First-principles data

tetragonal La2Rh4FeP3 (space group P-4m2, no. 115)
functional: PET-OMat-S (machine-learned potential)
energy of formation: -0.97 eV per atom

Fe6In2SnSb (space group P-6m2)
functional: PBEsol
energy of formation: 0.18 eV per atom

Ba4Sn2As5 (space group P2/m)
functional: PET-OMat-S (machine-learned potential)
energy of formation: -0.71 eV per atom

tetragonal Mg2ZrTiNi4Bi4 (space group I-4, no. 82)
functional: r²SCAN
energy of formation: -0.37 eV per atom

Ti2CN (space group P3m1)
functional: LDA
remark: doubtful: it includes the strain energy of another functional's geometry
energy of formation: -1.38 eV per atom

rhombohedral Pb3Zn4S5Se2 (space group R3m, no. 160)
functional: PBEsol
energy of formation: -0.53 eV per atom

Pb2Cd2SnSe5 (space group C2/m)
functional: PBEsol
energy of formation: -0.48 eV per atom

orthorhombic KHg2PSe4 (space group I222, no. 23)
functional: PBEsol
energy of formation: -0.33 eV per atom

trigonal Cd6STe5 (space group P3m1, no. 156)
functional: r²SCAN
energy of formation: -0.57 eV per atom

Re3Pt12Ni (space group P4/mmm)
functional: r²SCAN+rVV10
remark: doubtful: it includes the strain energy of another functional's geometry
energy of formation: 0.03 eV per atom

rhombohedral CaNi3SiGe3O12 (space group R-3, no. 148)
functional: r²SCAN
energy of formation: -1.86 eV per atom

tetragonal RuPd8 (space group I4/mmm, no. 139)
functional: PET-OMat-S (machine-learned potential)
energy of formation: 0.05 eV per atom

tetragonal HfAlN (space group P4/nmm, no. 129)
functional: r²SCAN
energy of formation: -1.09 eV per atom

tetragonal Hf2ZrGeO8 (space group I-42m, no. 121)
functional: r²SCAN
energy of formation: -3.37 eV per atom

hexagonal WV3S4Te4 (space group P-6m2, no. 187)
functional: r²SCAN+D3(BJ)
energy of formation: -0.62 eV per atom

tetragonal Ba4Mg3Zn (space group P4/mmm, no. 123)
functional: r²SCAN+SOC
energy of formation: -0.08 eV per atom

tetragonal Ru2TiNiAl4 (space group P4mm, no. 99)
functional: LAK
remark: doubtful: it includes the strain energy of another functional's geometry
energy of formation: -0.65 eV per atom

tetragonal Cs2CdGeO4 (space group I-4, no. 82)
functional: r²SCAN
energy of formation: -1.75 eV per atom

trigonal SrOsFeS6 (space group P-31m, no. 162)
functional: PBEsol
energy of formation: -0.56 eV per atom

CdHg2ZnS4 (space group Ama2)
functional: optB88-vdW
remark: doubtful: it includes the strain energy of another functional's geometry
energy of formation: -0.63 eV per atom

hexagonal YNi2Ga (space group P63/mmc, no. 194)
functional: LDA
remark: doubtful: it includes the strain energy of another functional's geometry
energy of formation: -0.58 eV per atom

hexagonal InB2N3 (space group P63/m, no. 176)
functional: LDA
remark: doubtful: it includes the strain energy of another functional's geometry
energy of formation: -0.81 eV per atom

LiPt4Ni2Pd2 (space group Imm2)
functional: r²SCAN
energy of formation: -0.15 eV per atom

rhombohedral Fe5Al2C3 (space group R-3m, no. 166)
functional: PBEsol
energy of formation: -0.04 eV per atom